Simulation summary

Q: What does PBEsol ΔSCF on r2SCAN+rVV10 geometries give for an O atom (bonded to H and C, and to In of the surface; donating an H bond to O) of intact adsorbed hexafluoroacetylacetone (enol) on bare (111) surface of cubic bixbyite In$_2$O$_3$ (at a coverage of 0.56/nm²) (remark: not checked against measurements)?
A: The O 1s binding energy shift referenced to the O bonded to H and C in gas-phase Hhfac is -2.40 eV.

Task: estimate the HSE06 on r2SCAN geometries result for an O atom (bonded to 1 In and 2 Ga at 1.82 to 2.05 Å) in a-In-Ga-O (cation ratio In:Ga = 1:2) (quenched structure 8, no defects) (remark: such values missed their lab check; a learned potential made the glass).
Answer: ¹⁷O quadrupole coupling C_Q (eQV_zz/h) 5.00 MHz